DFT results

DFT-PBEsol run on Cu₄Sc₃ [I4/mmm, No. 139], biaxially strained by +0.8% in the (001) plane finished: calculated band gap = 0.00 eV
r²SCAN50 run on CaBa₂S₃ [P3̄m1, No. 164] finished: calculated band gap = 5.47 eV
DFT (LDA) run on CuGaSnSe4 [I-4] finished: calculated band gap = 0.44 eV; vs observed: CuGaSnSe4 (tetragonal): band gap 1.42 eV
mBEEF run on Ga₄AuPt₃Sr₂ [P4̄m2, No. 115], biaxially strained by -1% in the (001) plane finished: calculated band gap = 0.00 eV